Calculated properties

Crystal	Symmetry	Functional	Remark	ΔHf [eV per atom]
Ti3Ta2CN4	Cm	PET-MAD-S 1.6 (machine-learned potential)	-	-1.34
SnZr2GeO8	Cmm2	DFT-LDA	doubtful: it includes the strain energy of another functional's geometry	-2.89